DFT results

[r²SCAN] TlLi₃Te₃ (Pm3̄m), Sn atom occupying a Tl lattice site (SnTl), 1 of 4 replaced (remark: doubtful): DOS near EF (about ±0.4 eV) = 0.268 states/eV per atom
[GGA-PBEsol] (110) tetragonal tin monophosphide surface, 13.5 Å thick layer (remark: doubtful): DOS near EF (about ±0.2 eV) = 0.419 states/eV per atom
[PET-OMat-S (machine-learned potential)] Zr₃HfGe₄Si₄ (C222): B0 = 118 GPa
[MACE-MPA-0 (machine-learned potential)] InScN₂ (C2/m): cell volume per atom = 12.2 Å^3/atom